Computed values

Calculations on a (110)-oriented cubic CdF6MgRb2 surface in Fm-3m (9.0 Å film) with HSE12s yield a calculated bandgap of 5.38 eV. Calculations on tetragonal Nb2Ta3 in I4/mmm with r2SCAN+D3(BJ)-ATM yield a D(E) averaged from about 0.4 eV below to about 0.4 eV above EF of 1.311 states/eV per atom. Calculations on tetragonal Ag8Au in I4/mmm with hybrid DFT (HSE06) (remark: doubtful: it includes the strain energy of another functional's geometry) yield an E_form of -0.02 eV/atom. Calculations on the (010) surface of Mg3SSe2 in Cc (6.2 Å film) with DFT (r2SCAN) yield an EA of 2.82 eV. Calculations on the point defect As_{Se} in cubic CdMg3Se4 in P-43m (1 in 16) with r2SCAN+rVV10 yield a substitution energy E_sub of 3.13 eV. With DFT (r2SCAN), we obtain for tetragonal AsNbO8Yb2 in I-4m2 a transverse acoustic velocity vT in polycrystalline form of 2.892 km/s and a Debye temperature from elastic constants of 408.5 K. With DFT-PBEsol, we obtain for the (110) surface of ZrFeRhGa in F-43m (4.3 Å film) an electron work function of 4.04 eV. With DFT-PBEsol, we obtain for the point defect Rh_{Sn} in chalcopyrite As2CdSn (1 in 8) a calculated HOMO-LUMO energy gap ΔEHL of 0.000 eV. Calculations on the (100) surface of Sr2Sb in I4/mmm (12.4 Å film) with HSE03 yield an electron work function of 2.59 eV. With DFT (r2SCAN), we obtain for rhombohedral NiO6Y2Zn in R-3 (remark: doubtful) a hole eff. mass (directional harmonic avg.) of 1.943 m_0. Calculations on RuCo3Cu4Au in Imm2 with DFT (r2SCAN) yield an average distance between Co and its 12 nearest neighbours of 2.584 Å. With DFT (r2SCAN), we obtain for a neutral Po interstitial in RbIrPoO6 in P312 (27-atom cell, from the pure elements) (remark: doubtful) a ΔEf of 1.67 eV. Calculations on the neutral point defect v_{Lu} in tetragonal LuNOV in P4/mmm (32-atom cell) with DFT (r2SCAN) yield a net μ_spin per cell of 3.001 μB and a maximum spin magnetic moment on a single atom of 2.474 μB. Calculations on Hg substituting for In (site 3 of 3) in In5Ga2Sb7 in F222 (1 in 15) with DFT (LDA) (remark: doubtful: it includes the strain energy of another functional's geometry) yield a substitution energy E_sub of 0.10 eV. Calculations on a (001)-cut slab of Rb (about 11 Å thick, with In for the outermost Rb) with MS-B86bl yield an electron work function of 1.92 eV. Calculations on CaCdPH in P63mc with DFT-PBEsol yield an elastic stiffness coefficient c13 of 33.11 GPa, an elastic stiffness coefficient c33 of 78.29 GPa, an elastic stiffness coefficient c44 of 41.25 GPa, a νH of 0.226, a longitudinal wave velocity of the polycrystalline aggregate of 5.050 km/s and a transverse acoustic velocity vT in polycrystalline form of 3.005 km/s.